Task: estimate the LDA result for Pb substituting for Bi in La5Rh2Bi (space group Fmmm) (1 in 4) (remark: doubtful: it includes the strain energy of another functional's geometry).
Answer: substitution energy 0.6 eV

Q: What does PBEsol give for Cu2Pd5Ti (space group #139)?
A: The bulk modulus is 196 GPa.

Q: What does HSE06 give for substitutional K on the Sr site in Ca7Sr (space group #225) (1 in every 4 substituted)?
A: The density of states within about 0.4 eV of the Fermi level is 0.925 states/eV per atom.

Q: What does r2SCAN give for La2NiCuGe2 (space group P-6m2)?
A: The calculated band gap is 0.0 eV.

Q: What does PBEsol give for NiPdPt5Sn (space group #47)?
A: The calculated band gap is 0.0 eV.

Q: What does PBEsol give for substitutional Ag on the Cd site (site 3 of 8) in Cd4SSe3 (space group #156) (1 in every 24 substituted)?
A: The substitution energy is 1.7 eV.

Q: What does PBEsol give for Fe4Pt3CuNi (space group Cm)?
A: The mean distance from Ni to its 12 nearest neighbours is 2.607 Å and the mean distance from Cu to its 12 nearest neighbours is 2.619 Å.

Task: estimate the r2SCAN+D3(BJ) result for a neutral Ti-on-La antisite (site 2 of 3) in La3Ti4O12 (space group Amm2) (38-atom cell).
Answer: density of states within about 0.4 eV of the Fermi level 0.341 states/eV per atom

Q: What does r2SCAN+SOC give for BiS2Sc(010) surface (space group #15) (7.3 Å thin film) (remark: doubtful: it includes the strain energy of another functional's geometry)?
A: The surface energy is 0.5 J/m2.

Q: What does PBEsol give for BeOsSi (space group #107)?
A: The lowest optical phonon at the zone centre (negative if imaginary) is 284.9 cm⁻¹.

Task: estimate the PET-OMat-S (machine-learned potential) result for substitutional Au on the Ag site in Ag2Al5Sr (space group #71) (1 in every 8 substituted).
Answer: substitution energy -1.0 eV

Task: estimate the HSE06 result for KIrS2 (space group R3m).
Answer: calculated band gap 2.3 eV